Crystal	Space group	Case	Functional	Remark	Substitution energy [eV]
orthorhombic Mg2ZnS2Se	Cmc21	substitutional Bi impurity at the Zn site, 1-in-8 replacement	SevenNet-l3i5+D3(BJ) (machine-learned potential)	-	1.83
tetragonal CsZn4P3	P4/mmm	substitutional Se impurity at the P site (8-fold site), 1-in-12 replacement	LDA	doubtful: it includes the strain energy of another functional's geometry	0.01